Calculated properties

LiInGe (space group F-43m, #216), on the lattice of LiInSn / DFT (PBEsol) / mean distance to the nearest neighbour: 2.893 Å / mean distance from the Ge site to its 8 nearest neighbours: 2.893 Å
ZnGeN2 (space group R-3m, #166), -3.6% biaxial strain in the (0001) plane, other dimensions held / DFT (PBEsol) / mean distance to the nearest neighbour: 2.029 Å / shortest distance from Zn to its first shell of neighbours: 2.162 Å / longest distance from Zn to its first shell of neighbours: 2.162 Å
TiTaCu2 (space group P4/mmm, #123), on the lattice of TiTaRu2 / DFT (PBEsol) / mean distance to the nearest neighbour: 2.643 Å / mean distance from the Cu site to its 14 nearest neighbours: 2.856 Å
CaNi2Si2 (space group I4/mmm), on the lattice of LaNi2Si2 / DFT (PBEsol) / mean distance to the nearest neighbour: 2.483 Å / mean distance from the Ca site to its 18 nearest neighbours: 3.186 Å
MgCuBi (space group F-43m, #216), on the lattice of MgCuSn / DFT (PBEsol) / mean distance to the nearest neighbour: 2.666 Å / mean distance from the Bi site to its 4 nearest neighbours: 2.666 Å
Al2BAs3 (space group P3m1, #156), +2.4% shear strain between [1-100] and [0001] / DFT (PBEsol) / mean distance to the nearest neighbour: 2.265 Å / shortest distance from Al to its first shell of neighbours: 2.387 Å / longest distance from Al to its first shell of neighbours: 2.467 Å
W2PdB2 (space group Immm, #71), on the lattice of W2CoB2 / DFT (PBEsol) / mean distance to the nearest neighbour: 2.014 Å / mean distance from the Pd site to its 4 nearest neighbours: 2.119 Å
Zr2Ag (space group I4/mmm, #139), +1.5% biaxial strain in the (001) plane, other dimensions held / DFT (PBEsol) / mean distance to the nearest neighbour: 3.015 Å / shortest distance from Ag to its first shell of neighbours: 3.015 Å / longest distance from Ag to its first shell of neighbours: 3.266 Å